Relaxed structures from a DFT study of Si at the Σ13 (510)[001] symmetric tilt grain boundary in fcc Cu

They can include metastable forms and reference structures, such as a clean host or a free molecule. Learned potentials proposed many of the starting structures, and made any amorphous part.

A periodic cell (203 Cu and 1 Si atoms), relaxed in r2SCAN with the first 36 atoms held:
204
Lattice="10.727 0 0 0 9.1162 0 0 0 24.288" pbc="T T T"
Cu 2.682 0.606 0
Cu 6.257 0.606 0
Cu 9.833 0.606 0
Cu 0.894 4.289 0
Cu 4.47 4.289 0
Cu 8.045 4.289 0
Cu 2.682 6.128 0
Cu 6.257 6.128 0
Cu 9.833 6.128 0
Cu 0.894 7.963 0
Cu 4.47 7.963 0
Cu 8.045 7.963 0
Cu 2.682 2.718 1.156
Cu 6.257 2.718 1.156
Cu 9.833 2.718 1.156
Cu 0.894 0.916 1.518
Cu 4.47 0.916 1.518
Cu 8.045 0.916 1.518
Cu 2.682 8.123 1.769
Cu 6.257 8.123 1.769
Cu 9.833 8.123 1.769
Cu 0.894 6.397 1.901
Cu 4.47 6.397 1.901
Cu 8.045 6.397 1.901
Cu 0.894 6.397 22.387
Cu 4.47 6.397 22.387
Cu 8.045 6.397 22.387
Cu 2.682 8.123 22.519
Cu 6.257 8.123 22.519
Cu 9.833 8.123 22.519
Cu 0.894 0.916 22.77
Cu 4.47 0.916 22.77
Cu 8.045 0.916 22.77
Cu 2.682 2.718 23.132
Cu 6.257 2.718 23.132
Cu 9.833 2.718 23.132
Cu 2.682 4.81 2.244
Cu 6.258 4.81 2.244
Cu 9.833 4.81 2.243
Cu 0.894 3.079 2.746
Cu 4.472 3.078 2.747
Cu 8.046 3.079 2.743
Cu 2.683 1.212 3.155
Cu 6.26 1.212 3.153
Cu 9.833 1.213 3.153
Cu 0.892 8.514 3.487
Cu 4.473 8.514 3.487
Cu 8.046 8.513 3.485
Cu 2.683 6.79 3.807
Cu 6.261 6.786 3.808
Cu 9.831 6.786 3.808
Cu 0.892 5.117 4.109
Cu 4.475 5.117 4.11
Cu 8.047 5.114 4.112
Cu 2.684 3.379 4.446
Cu 6.263 3.38 4.447
Cu 9.833 3.38 4.447
Cu 0.893 1.584 4.826
Cu 4.476 1.583 4.826
Cu 8.048 1.587 4.826
Cu 2.685 8.913 5.214
Cu 6.267 8.912 5.212
Cu 9.829 8.912 5.212
Cu 0.891 7.159 5.59
Cu 4.48 7.159 5.59
Cu 8.049 7.155 5.595
Cu 2.686 5.417 5.902
Cu 6.264 5.418 5.925
Cu 9.835 5.418 5.926
Cu 0.893 3.688 6.218
Cu 4.479 3.689 6.217
Cu 8.05 3.692 6.222
Cu 2.686 1.96 6.547
Cu 9.831 1.949 6.553
Cu 6.267 1.95 6.553
Cu 0.893 0.196 6.927
Cu 4.48 0.196 6.926
Cu 8.05 0.193 6.936
Cu 2.687 7.524 7.312
Cu 6.267 7.519 7.325
Cu 9.834 7.519 7.326
Cu 0.897 5.732 7.696
Cu 4.478 5.732 7.694
Cu 8.051 5.731 7.711
Cu 2.687 4.005 8.038
Cu 6.266 3.996 8.033
Cu 9.836 3.997 8.032
Cu 0.894 2.322 8.33
Cu 4.483 2.323 8.33
Cu 8.051 2.325 8.34
Cu 2.689 0.616 8.644
Cu 6.268 0.594 8.664
Cu 9.835 0.592 8.664
Cu 0.895 7.907 8.99
Cu 4.483 7.906 8.989
Cu 8.053 7.898 9.003
Si 2.691 6.068 9.329
Cu 6.255 6.019 9.433
Cu 9.85 6.023 9.433
Cu 0.936 4.296 9.893
Cu 4.443 4.297 9.89
Cu 8.054 4.301 9.908
Cu 2.69 2.668 10.241
Cu 6.255 2.729 10.246
Cu 9.853 2.726 10.246
Cu 0.892 0.986 10.379
Cu 4.489 0.988 10.38
Cu 8.054 1.002 10.386
Cu 2.692 8.224 10.614
Cu 6.261 8.187 10.639
Cu 9.848 8.185 10.64
Cu 1.015 6.38 10.983
Cu 4.369 6.38 10.984
Cu 8.052 6.399 10.994
Cu 6.239 4.835 12.047
Cu 9.87 4.839 12.043
Cu 0.906 2.982 12.149
Cu 4.475 2.983 12.148
Cu 8.055 8.507 12.148
Cu 2.691 1.143 12.157
Cu 6.273 1.157 12.151
Cu 9.837 1.155 12.152
Cu 8.056 3.005 12.155
Cu 0.9 8.505 12.151
Cu 4.484 8.507 12.152
Cu 2.689 4.806 12.384
Cu 0.852 6.398 13.302
Cu 4.531 6.399 13.303
Cu 8.057 6.384 13.301
Cu 2.692 8.182 13.659
Cu 6.277 8.201 13.672
Cu 9.836 8.2 13.671
Cu 0.9 0.988 13.92
Cu 4.484 0.99 13.92
Cu 8.055 0.99 13.921
Cu 2.692 2.708 14.062
Cu 6.272 2.717 14.052
Cu 9.84 2.715 14.054
Cu 0.897 4.304 14.394
Cu 4.486 4.304 14.394
Cu 8.058 4.303 14.406
Cu 2.69 6.028 14.867
Cu 6.283 6.039 14.914
Cu 9.829 6.039 14.915
Cu 0.901 7.899 15.3
Cu 4.481 7.9 15.3
Cu 8.055 7.898 15.309
Cu 2.691 0.592 15.63
Cu 6.266 0.598 15.64
Cu 9.84 0.598 15.64
Cu 0.902 2.326 15.958
Cu 4.478 2.326 15.959
Cu 8.052 2.325 15.962
Cu 2.69 3.998 16.261
Cu 6.264 3.995 16.263
Cu 9.842 3.994 16.263
Cu 0.906 5.733 16.594
Cu 4.474 5.734 16.593
Cu 8.053 5.731 16.614
Cu 2.69 7.522 16.965
Cu 6.263 7.529 16.979
Cu 9.842 7.529 16.98
Cu 0.902 0.198 17.36
Cu 4.474 0.198 17.36
Cu 8.051 0.2 17.365
Cu 2.687 1.952 17.737
Cu 6.261 1.953 17.743
Cu 9.84 1.952 17.743
Cu 0.9 3.692 18.072
Cu 4.474 3.693 18.071
Cu 8.05 3.69 18.076
Cu 2.688 5.421 18.366
Cu 6.259 5.421 18.369
Cu 9.842 5.421 18.37
Cu 0.902 7.16 18.698
Cu 4.472 7.16 18.698
Cu 8.05 7.16 18.702
Cu 2.686 8.911 19.076
Cu 6.259 8.914 19.08
Cu 9.839 8.914 19.08
Cu 0.898 1.586 19.466
Cu 4.471 1.586 19.466
Cu 8.047 1.586 19.467
Cu 2.684 3.38 19.84
Cu 6.259 3.381 19.842
Cu 9.837 3.381 19.843
Cu 0.898 5.118 20.179
Cu 4.47 5.117 20.179
Cu 8.047 5.117 20.179
Cu 2.685 6.786 20.481
Cu 6.259 6.786 20.481
Cu 9.836 6.786 20.481
Cu 0.897 8.514 20.803
Cu 4.471 8.514 20.803
Cu 8.047 8.515 20.804
Cu 2.683 1.212 21.136
Cu 6.258 1.213 21.136
Cu 9.835 1.213 21.137
Cu 0.895 3.08 21.544
Cu 4.469 3.079 21.543
Cu 8.046 3.079 21.543
Cu 2.681 4.809 22.047
Cu 6.256 4.81 22.045
Cu 9.832 4.81 22.047

A periodic cell (203 Cu and 1 Si atoms), relaxed in r2SCAN with the first 36 atoms held:
204
Lattice="10.727 0 0 0 9.1162 0 0 0 24.288" pbc="T T T"
Cu 2.682 0.606 0
Cu 6.257 0.606 0
Cu 9.833 0.606 0
Cu 0.894 4.289 0
Cu 4.47 4.289 0
Cu 8.045 4.289 0
Cu 2.682 6.128 0
Cu 6.257 6.128 0
Cu 9.833 6.128 0
Cu 0.894 7.963 0
Cu 4.47 7.963 0
Cu 8.045 7.963 0
Cu 2.682 2.718 1.156
Cu 6.257 2.718 1.156
Cu 9.833 2.718 1.156
Cu 0.894 0.916 1.518
Cu 4.47 0.916 1.518
Cu 8.045 0.916 1.518
Cu 2.682 8.123 1.769
Cu 6.257 8.123 1.769
Cu 9.833 8.123 1.769
Cu 0.894 6.397 1.901
Cu 4.47 6.397 1.901
Cu 8.045 6.397 1.901
Cu 0.894 6.397 22.387
Cu 4.47 6.397 22.387
Cu 8.045 6.397 22.387
Cu 2.682 8.123 22.519
Cu 6.257 8.123 22.519
Cu 9.833 8.123 22.519
Cu 0.894 0.916 22.77
Cu 4.47 0.916 22.77
Cu 8.045 0.916 22.77
Cu 2.682 2.718 23.132
Cu 6.257 2.718 23.132
Cu 9.833 2.718 23.132
Cu 2.682 4.811 2.244
Cu 6.257 4.811 2.244
Cu 9.834 4.811 2.244
Cu 0.895 3.08 2.747
Cu 4.471 3.08 2.747
Cu 8.046 3.079 2.744
Cu 2.682 1.216 3.154
Cu 6.259 1.212 3.154
Cu 9.833 1.213 3.153
Cu 0.894 8.515 3.486
Cu 4.472 8.516 3.487
Cu 8.046 8.515 3.487
Cu 2.683 6.788 3.809
Cu 6.261 6.788 3.809
Cu 9.831 6.788 3.808
Cu 0.895 5.118 4.11
Cu 4.473 5.117 4.112
Cu 8.047 5.117 4.108
Cu 2.684 3.382 4.45
Cu 6.262 3.381 4.447
Cu 9.834 3.382 4.447
Cu 0.893 1.587 4.827
Cu 4.475 1.587 4.827
Cu 8.048 1.587 4.826
Cu 2.685 8.92 5.208
Cu 6.263 8.914 5.215
Cu 9.833 8.914 5.213
Cu 0.892 7.16 5.588
Cu 4.48 7.16 5.589
Cu 8.049 7.16 5.598
Cu 2.687 5.42 5.922
Cu 6.267 5.421 5.92
Cu 9.832 5.422 5.919
Cu 0.894 3.692 6.218
Cu 4.478 3.691 6.218
Cu 8.049 3.694 6.222
Cu 2.686 1.953 6.552
Cu 6.267 1.955 6.552
Cu 9.831 1.954 6.552
Cu 0.894 0.2 6.931
Cu 4.478 0.2 6.931
Cu 8.05 0.197 6.934
Cu 2.688 7.531 7.288
Cu 6.259 7.524 7.328
Cu 9.844 7.526 7.327
Cu 0.891 5.73 7.685
Cu 4.486 5.73 7.686
Cu 8.052 5.736 7.703
Cu 2.687 3.998 8.03
Cu 6.271 3.998 8.031
Cu 9.831 3.996 8.031
Cu 0.897 2.327 8.327
Cu 4.479 2.327 8.327
Cu 8.052 2.321 8.34
Cu 2.689 0.598 8.666
Cu 6.265 0.594 8.664
Cu 9.839 0.594 8.664
Cu 0.911 7.906 9.006
Cu 4.47 7.905 9.003
Cu 8.054 7.9 8.996
Cu 2.689 6.048 9.363
Cu 6.254 6.034 9.416
Cu 9.854 6.036 9.412
Cu 0.89 4.302 9.886
Cu 4.488 4.304 9.888
Cu 8.053 4.308 9.902
Cu 6.272 2.715 10.244
Cu 9.835 2.713 10.243
Cu 2.69 2.752 10.251
Cu 0.901 1.012 10.375
Cu 4.48 1.011 10.375
Cu 8.054 0.986 10.385
Si 2.694 8.221 10.596
Cu 6.271 8.188 10.647
Cu 9.839 8.192 10.646
Cu 0.963 6.381 11.001
Cu 4.418 6.385 11
Cu 8.058 6.4 10.987
Cu 6.263 1.147 12.149
Cu 9.849 1.147 12.149
Cu 2.693 1.164 12.146
Cu 0.897 2.985 12.148
Cu 4.488 2.989 12.149
Cu 6.258 4.834 12.066
Cu 9.853 4.832 12.088
Cu 0.949 8.5 12.127
Cu 4.438 8.502 12.13
Cu 8.057 2.992 12.151
Cu 8.056 8.506 12.161
Cu 2.692 4.796 12.301
Cu 0.873 6.391 13.318
Cu 4.518 6.388 13.316
Cu 8.054 6.383 13.297
Cu 9.862 8.194 13.648
Cu 2.693 8.183 13.696
Cu 6.252 8.194 13.65
Cu 0.901 0.983 13.916
Cu 4.484 0.986 13.917
Cu 8.057 0.99 13.916
Cu 2.693 2.707 14.058
Cu 6.273 2.715 14.051
Cu 9.84 2.714 14.05
Cu 0.9 4.298 14.398
Cu 4.487 4.297 14.401
Cu 8.057 4.302 14.401
Cu 2.693 6.019 14.884
Cu 6.283 6.036 14.914
Cu 9.829 6.036 14.911
Cu 0.896 7.895 15.308
Cu 4.486 7.895 15.308
Cu 8.056 7.899 15.286
Cu 2.69 0.597 15.635
Cu 6.269 0.593 15.632
Cu 9.839 0.593 15.631
Cu 0.899 2.322 15.957
Cu 4.481 2.322 15.96
Cu 8.053 2.322 15.958
Cu 2.691 3.99 16.264
Cu 6.268 3.992 16.263
Cu 9.841 3.993 16.262
Cu 0.902 5.729 16.597
Cu 4.478 5.728 16.598
Cu 8.054 5.731 16.612
Cu 2.689 7.521 16.968
Cu 6.271 7.527 16.976
Cu 9.836 7.527 16.976
Cu 0.899 0.198 17.36
Cu 4.477 0.197 17.36
Cu 8.051 0.196 17.358
Cu 2.688 1.95 17.74
Cu 6.264 1.949 17.741
Cu 9.839 1.949 17.74
Cu 0.898 3.689 18.073
Cu 4.476 3.689 18.073
Cu 8.051 3.688 18.074
Cu 2.688 5.419 18.367
Cu 6.262 5.419 18.371
Cu 9.84 5.418 18.371
Cu 0.899 7.158 18.697
Cu 4.475 7.158 18.696
Cu 8.05 7.159 18.703
Cu 2.687 8.911 19.076
Cu 6.261 8.912 19.079
Cu 9.837 8.912 19.079
Cu 0.897 1.584 19.465
Cu 4.472 1.584 19.465
Cu 8.048 1.584 19.465
Cu 2.684 3.378 19.84
Cu 6.26 3.378 19.841
Cu 9.836 3.378 19.842
Cu 0.897 5.116 20.18
Cu 4.471 5.116 20.179
Cu 8.047 5.116 20.18
Cu 2.685 6.786 20.48
Cu 6.259 6.785 20.481
Cu 9.836 6.785 20.482
Cu 0.896 8.514 20.803
Cu 4.471 8.514 20.802
Cu 8.047 8.514 20.804
Cu 2.683 1.211 21.136
Cu 6.258 1.212 21.136
Cu 9.835 1.212 21.136
Cu 0.895 3.078 21.543
Cu 4.47 3.077 21.542
Cu 8.045 3.078 21.543
Cu 2.682 4.809 22.047
Cu 6.256 4.809 22.045
Cu 9.832 4.809 22.047

A periodic cell (203 Cu and 1 Si atoms), relaxed in r2SCAN with the first 36 atoms held:
204
Lattice="10.727 0 0 0 9.1162 0 0 0 24.288" pbc="T T T"
Cu 2.682 0.606 0
Cu 6.257 0.606 0
Cu 9.833 0.606 0
Cu 0.894 4.289 0
Cu 4.47 4.289 0
Cu 8.045 4.289 0
Cu 2.682 6.128 0
Cu 6.257 6.128 0
Cu 9.833 6.128 0
Cu 0.894 7.963 0
Cu 4.47 7.963 0
Cu 8.045 7.963 0
Cu 2.682 2.718 1.156
Cu 6.257 2.718 1.156
Cu 9.833 2.718 1.156
Cu 0.894 0.916 1.518
Cu 4.47 0.916 1.518
Cu 8.045 0.916 1.518
Cu 2.682 8.123 1.769
Cu 6.257 8.123 1.769
Cu 9.833 8.123 1.769
Cu 0.894 6.397 1.901
Cu 4.47 6.397 1.901
Cu 8.045 6.397 1.901
Cu 0.894 6.397 22.387
Cu 4.47 6.397 22.387
Cu 8.045 6.397 22.387
Cu 2.682 8.123 22.519
Cu 6.257 8.123 22.519
Cu 9.833 8.123 22.519
Cu 0.894 0.916 22.77
Cu 4.47 0.916 22.77
Cu 8.045 0.916 22.77
Cu 2.682 2.718 23.132
Cu 6.257 2.718 23.132
Cu 9.833 2.718 23.132
Cu 2.682 4.811 2.242
Cu 6.257 4.811 2.243
Cu 9.834 4.811 2.242
Cu 0.895 3.081 2.743
Cu 4.47 3.081 2.744
Cu 8.047 3.081 2.742
Cu 9.834 1.216 3.15
Cu 2.682 1.216 3.152
Cu 6.258 1.216 3.151
Cu 0.895 8.518 3.485
Cu 4.471 8.518 3.485
Cu 8.047 8.517 3.482
Cu 2.683 6.79 3.807
Cu 6.259 6.788 3.804
Cu 9.835 6.789 3.804
Cu 0.896 5.118 4.109
Cu 4.471 5.118 4.109
Cu 8.048 5.117 4.106
Cu 2.684 3.384 4.448
Cu 6.261 3.383 4.444
Cu 9.835 3.382 4.444
Cu 0.895 1.592 4.823
Cu 4.474 1.591 4.824
Cu 8.048 1.59 4.821
Cu 2.685 8.918 5.208
Cu 6.263 8.919 5.205
Cu 9.834 8.921 5.204
Cu 0.894 7.164 5.586
Cu 4.477 7.163 5.586
Cu 8.049 7.164 5.58
Cu 2.686 5.429 5.918
Cu 6.265 5.423 5.914
Cu 9.834 5.422 5.913
Cu 0.893 3.695 6.217
Cu 4.48 3.696 6.218
Cu 8.049 3.691 6.216
Cu 2.687 1.955 6.545
Cu 9.834 1.957 6.55
Cu 6.266 1.956 6.55
Cu 0.894 0.204 6.922
Cu 4.481 0.203 6.923
Cu 8.05 0.205 6.927
Cu 2.688 7.536 7.31
Cu 6.273 7.537 7.304
Cu 9.829 7.538 7.303
Cu 0.889 5.743 7.679
Cu 4.487 5.743 7.681
Cu 8.051 5.736 7.675
Cu 2.688 3.999 8.002
Cu 6.27 3.998 8.03
Cu 9.832 3.998 8.028
Cu 0.896 2.321 8.331
Cu 4.482 2.321 8.331
Cu 8.052 2.327 8.342
Cu 2.689 0.606 8.648
Cu 6.27 0.602 8.662
Cu 9.835 0.601 8.66
Cu 0.89 7.911 8.976
Cu 4.49 7.912 8.978
Cu 8.053 7.911 8.994
Cu 6.288 6.049 9.378
Cu 2.688 6.058 9.363
Cu 9.819 6.05 9.372
Cu 0.888 4.309 9.85
Cu 4.493 4.308 9.853
Cu 8.053 4.305 9.908
Cu 2.69 2.709 10.227
Cu 6.26 2.72 10.254
Cu 9.849 2.719 10.253
Cu 0.906 0.989 10.384
Cu 4.476 0.992 10.385
Cu 8.055 0.999 10.391
Cu 2.69 8.223 10.605
Cu 6.266 8.206 10.641
Cu 9.845 8.206 10.639
Cu 0.868 6.402 10.96
Cu 4.507 6.404 10.958
Cu 8.06 6.406 10.995
Si 2.696 4.858 11.681
Cu 8.06 2.965 12.147
Cu 2.691 1.149 12.164
Cu 6.241 1.164 12.156
Cu 9.874 1.163 12.156
Cu 0.977 3.074 12.177
Cu 4.412 3.07 12.173
Cu 6.323 4.822 12.184
Cu 9.795 4.832 12.22
Cu 0.92 8.487 12.156
Cu 4.462 8.491 12.155
Cu 8.057 8.523 12.159
Cu 1.058 6.3 13.267
Cu 4.337 6.303 13.268
Cu 8.052 6.404 13.31
Cu 6.247 8.168 13.646
Cu 9.864 8.163 13.646
Cu 2.694 8.204 13.695
Cu 0.904 0.979 13.926
Cu 4.48 0.984 13.924
Cu 8.056 0.995 13.912
Cu 6.253 2.727 14.043
Cu 9.858 2.725 14.045
Cu 2.691 2.674 14.122
Cu 8.056 4.301 14.382
Cu 0.915 4.284 14.495
Cu 4.468 4.283 14.494
Cu 9.883 6.013 14.849
Cu 6.228 6.015 14.855
Cu 2.694 6.047 15.015
Cu 0.902 7.868 15.293
Cu 4.482 7.871 15.295
Cu 8.054 7.895 15.28
Cu 6.269 0.58 15.622
Cu 9.838 0.578 15.622
Cu 2.691 0.575 15.659
Cu 8.053 2.319 15.949
Cu 0.895 2.299 15.982
Cu 4.485 2.299 15.983
Cu 2.689 3.975 16.312
Cu 6.278 3.99 16.273
Cu 9.829 3.99 16.272
Cu 0.882 5.727 16.635
Cu 4.498 5.726 16.637
Cu 8.055 5.731 16.567
Cu 2.69 7.533 17.009
Cu 6.275 7.512 16.963
Cu 9.832 7.512 16.961
Cu 0.89 0.179 17.361
Cu 4.487 0.179 17.363
Cu 8.051 0.187 17.352
Cu 6.271 1.94 17.738
Cu 9.83 1.94 17.737
Cu 2.688 1.931 17.759
Cu 0.89 3.68 18.087
Cu 4.484 3.68 18.088
Cu 8.05 3.686 18.075
Cu 2.687 5.417 18.384
Cu 6.278 5.415 18.375
Cu 9.825 5.415 18.375
Cu 0.889 7.155 18.709
Cu 4.485 7.155 18.71
Cu 8.05 7.152 18.696
Cu 2.686 8.906 19.092
Cu 6.268 8.904 19.078
Cu 9.831 8.903 19.077
Cu 0.89 1.575 19.466
Cu 4.479 1.575 19.467
Cu 8.048 1.579 19.464
Cu 2.684 3.375 19.845
Cu 6.265 3.373 19.847
Cu 9.831 3.373 19.846
Cu 0.892 5.114 20.182
Cu 4.476 5.113 20.182
Cu 8.047 5.112 20.186
Cu 2.685 6.781 20.487
Cu 6.264 6.782 20.486
Cu 9.832 6.782 20.486
Cu 0.893 8.51 20.807
Cu 4.475 8.511 20.807
Cu 8.047 8.511 20.804
Cu 2.683 1.212 21.137
Cu 6.261 1.208 21.137
Cu 9.832 1.208 21.137
Cu 0.894 3.076 21.542
Cu 4.471 3.075 21.542
Cu 8.046 3.076 21.547
Cu 2.681 4.808 22.046
Cu 6.256 4.809 22.049
Cu 9.833 4.809 22.049

A slab (204 Cu and 1 Si atoms), relaxed in r2SCAN with the first 36 atoms held:
205
Lattice="10.727 0 0 0 9.1162 0 0 0 36.42" pbc="T T F"
Cu 0.897 6.409 17.013
Cu 4.473 6.409 17.013
Cu 8.048 6.409 17.013
Cu 2.685 8.138 17.146
Cu 6.261 8.138 17.146
Cu 9.836 8.138 17.146
Cu 0.897 0.931 17.391
Cu 4.473 0.931 17.391
Cu 8.048 0.931 17.391
Cu 2.685 2.721 17.74
Cu 6.261 2.721 17.74
Cu 9.836 2.721 17.74
Cu 2.685 0.624 18.911
Cu 6.261 0.624 18.911
Cu 9.836 0.624 18.911
Cu 0.897 4.307 18.859
Cu 4.473 4.307 18.859
Cu 8.048 4.307 18.859
Cu 2.685 6.146 18.915
Cu 6.261 6.146 18.915
Cu 9.836 6.146 18.915
Cu 0.897 7.982 18.912
Cu 4.473 7.982 18.912
Cu 8.048 7.982 18.912
Cu 2.685 2.747 20.052
Cu 6.261 2.747 20.052
Cu 9.836 2.747 20.052
Cu 0.897 0.942 20.418
Cu 4.473 0.942 20.418
Cu 8.048 0.942 20.418
Cu 2.685 8.139 20.676
Cu 6.261 8.139 20.676
Cu 9.836 8.139 20.676
Cu 0.897 6.412 20.809
Cu 4.473 6.412 20.809
Cu 8.048 6.412 20.809
Si 2.69 6.898 6.278
Cu 0.981 8.598 6.463
Cu 4.402 8.597 6.466
Cu 8.055 8.674 6.479
Cu 6.23 1.22 6.784
Cu 9.88 1.222 6.784
Cu 2.691 1.293 6.783
Cu 8.054 2.944 7.096
Cu 0.89 2.988 7.099
Cu 4.493 2.987 7.101
Cu 2.694 4.738 7.309
Cu 6.301 4.702 7.425
Cu 9.806 4.702 7.423
Cu 0.846 6.434 7.681
Cu 4.537 6.434 7.678
Cu 8.054 6.484 7.72
Cu 6.264 8.208 8.059
Cu 9.846 8.209 8.059
Cu 2.691 8.292 8.211
Cu 0.899 0.906 8.483
Cu 4.484 0.907 8.485
Cu 8.055 0.886 8.476
Cu 6.273 2.647 8.816
Cu 9.837 2.647 8.815
Cu 2.691 2.681 8.803
Cu 0.902 4.4 9.128
Cu 4.481 4.401 9.127
Cu 8.055 4.397 9.137
Cu 2.691 6.137 9.465
Cu 6.274 6.14 9.471
Cu 9.835 6.142 9.471
Cu 0.883 7.89 9.844
Cu 4.499 7.888 9.844
Cu 8.055 7.895 9.845
Cu 6.271 0.539 10.219
Cu 9.838 0.537 10.219
Cu 2.69 0.572 10.248
Cu 0.897 2.304 10.579
Cu 4.483 2.306 10.579
Cu 8.055 2.295 10.574
Cu 2.689 4.046 10.901
Cu 6.268 4.041 10.913
Cu 9.841 4.04 10.912
Cu 0.9 5.783 11.229
Cu 4.479 5.781 11.23
Cu 8.054 5.777 11.243
Cu 2.69 7.537 11.575
Cu 6.27 7.531 11.586
Cu 9.836 7.532 11.586
Cu 0.897 0.182 11.957
Cu 4.481 0.182 11.956
Cu 8.053 0.183 11.964
Cu 6.266 1.947 12.339
Cu 9.838 1.947 12.338
Cu 2.689 1.96 12.345
Cu 0.899 3.705 12.684
Cu 4.477 3.704 12.684
Cu 8.051 3.699 12.687
Cu 2.688 5.442 12.998
Cu 6.261 5.44 13.006
Cu 9.842 5.44 13.007
Cu 0.901 7.175 13.331
Cu 4.476 7.177 13.331
Cu 8.051 7.174 13.333
Cu 2.687 8.924 13.686
Cu 6.263 8.92 13.691
Cu 9.84 8.921 13.691
Cu 0.899 1.59 14.064
Cu 4.475 1.589 14.064
Cu 8.051 1.591 14.071
Cu 2.687 3.389 14.452
Cu 6.263 3.385 14.45
Cu 9.838 3.384 14.451
Cu 0.9 5.126 14.8
Cu 4.473 5.127 14.801
Cu 8.05 5.126 14.799
Cu 2.686 6.802 15.106
Cu 6.262 6.801 15.113
Cu 9.837 6.801 15.113
Cu 0.899 8.529 15.428
Cu 4.473 8.529 15.428
Cu 8.05 8.529 15.426
Cu 2.686 1.22 15.747
Cu 6.26 1.219 15.747
Cu 9.838 1.219 15.747
Cu 0.898 3.083 16.149
Cu 4.473 3.083 16.149
Cu 8.049 3.087 16.154
Cu 2.684 4.82 16.67
Cu 6.26 4.819 16.666
Cu 9.836 4.819 16.667
Cu 2.684 4.826 21.162
Cu 6.261 4.825 21.163
Cu 9.835 4.826 21.164
Cu 0.897 3.094 21.656
Cu 4.474 3.094 21.656
Cu 8.049 3.092 21.659
Cu 2.685 1.237 22.053
Cu 6.261 1.238 22.055
Cu 9.836 1.238 22.055
Cu 0.897 8.541 22.382
Cu 4.474 8.541 22.382
Cu 8.049 8.541 22.384
Cu 2.685 6.806 22.714
Cu 6.261 6.807 22.714
Cu 9.835 6.807 22.714
Cu 0.897 5.13 23.02
Cu 4.473 5.13 23.02
Cu 8.049 5.13 23.021
Cu 2.686 3.392 23.363
Cu 6.261 3.392 23.364
Cu 9.837 3.392 23.365
Cu 0.898 1.601 23.74
Cu 4.474 1.602 23.74
Cu 8.05 1.601 23.742
Cu 2.687 8.937 24.111
Cu 6.263 8.937 24.113
Cu 9.838 8.937 24.113
Cu 0.899 7.185 24.479
Cu 4.476 7.186 24.479
Cu 8.051 7.186 24.481
Cu 2.688 5.441 24.822
Cu 6.263 5.441 24.822
Cu 9.839 5.441 24.821
Cu 0.901 3.707 25.138
Cu 4.476 3.707 25.139
Cu 8.052 3.708 25.139
Cu 2.689 1.966 25.475
Cu 6.264 1.966 25.476
Cu 9.841 1.966 25.475
Cu 0.901 0.204 25.845
Cu 4.476 0.204 25.844
Cu 8.052 0.203 25.845
Cu 2.689 7.544 26.218
Cu 6.264 7.544 26.22
Cu 9.841 7.544 26.219
Cu 0.901 5.792 26.582
Cu 4.476 5.792 26.583
Cu 8.052 5.791 26.583
Cu 2.689 4.057 26.928
Cu 6.264 4.057 26.927
Cu 9.84 4.057 26.927
Cu 0.901 2.325 27.252
Cu 4.477 2.325 27.253
Cu 8.052 2.325 27.251
Cu 2.688 0.57 27.579
Cu 6.264 0.57 27.578
Cu 9.839 0.57 27.578
Cu 0.9 7.915 27.934
Cu 4.476 7.915 27.934
Cu 8.052 7.915 27.934
Cu 2.687 6.1 28.362
Cu 6.263 6.1 28.363
Cu 9.839 6.1 28.363
Cu 0.9 4.377 28.699
Cu 4.476 4.377 28.7
Cu 8.051 4.377 28.699
Cu 2.688 2.634 28.968
Cu 6.264 2.634 28.968
Cu 9.839 2.634 28.968
Cu 0.9 0.898 29.285
Cu 4.476 0.898 29.286
Cu 8.052 0.898 29.285
Cu 2.688 8.278 29.613
Cu 6.264 8.278 29.612
Cu 9.839 8.278 29.612
Cu 0.9 6.572 29.937
Cu 4.475 6.572 29.937
Cu 8.051 6.572 29.936
